Calculated properties

RuO(NO3)2 [Cmcm] by r2SCAN+rVV10 → maximum atomic magnetic moment μ_max 0.78 μ_B, magnetization 0.00 T, magnetic energy difference ΔE = E_other − EFM (lowest-energy other order) -79 meV per magnetic atom
trigonal Sr2ZnCoO4 [No. 152] by HSE06 → maximum atomic magnetic moment μ_max 2.43 μ_B, magnetization 0.00 T, magnetic energy difference ΔE = E_other − EFM (lowest-energy other order) -2 meV per magnetic atom
CuZnO2 [Pna21] by r2SCAN+U (remark: the magnetic order is undecided) → maximum atomic magnetic moment μ_max 0.69 μ_B, magnetization 0.26 T, magnetic energy difference ΔE = E_other − EFM (lowest-energy other order) 0.0 meV per magnetic atom
Fe3IrO6 [R-3] by r2SCAN → maximum atomic magnetic moment μ_max 3.74 μ_B, magnetization 0.00 T, magnetic energy difference ΔE = E_other − EFM (lowest-energy other order) -159 meV per magnetic atom
monoclinic Cs2Cr3H10 [No. 12] by r2SCAN (remark: the magnetic order is undecided) → maximum atomic magnetic moment μ_max 2.44 μ_B, magnetization 0.22 T, Fermi-level spin polarization magnitude 92 %, magnetic energy difference ΔE = E_other − EFM (lowest-energy other order) -62 meV per magnetic atom
tetragonal Sr3Cr2O6 [No. 139] by r2SCAN+U (remark: the magnetic order is undecided) → maximum atomic magnetic moment μ_max 2.30 μ_B, magnetization 0.00 T, magnetic energy difference ΔE = E_other − EFM (lowest-energy other order) -1 meV per magnetic atom
Cr3In [Immm] by r2SCAN (remark: the magnetic order is undecided) → maximum atomic magnetic moment μ_max 3.22 μ_B, magnetization 0.00 T, Fermi-level spin polarization magnitude 0.00 %
triclinic LuFe2CrO6 [No. 1] by r2SCAN+U → maximum atomic magnetic moment μ_max 3.94 μ_B, magnetization 0.18 T, magnetic energy difference ΔE = E_other − EFM (lowest-energy other order) -148 meV per magnetic atom